DFT results

r2SCAN+rVV10 run on Ca6LaTe8 in Fm-3m finished: electronic density of states N(E_F) with SO coupling = 0.33 per eV per atom
r2SCAN run on Mg6Si2N in Fm-3m finished: volume-normalised absorption cross-section of a small spherical particle in water over 400–700 nm = 8.5 μm²/μm³, volume-normalised absorption cross-section of a small spherical particle in water over 700–1350 nm = 4.7 μm²/μm³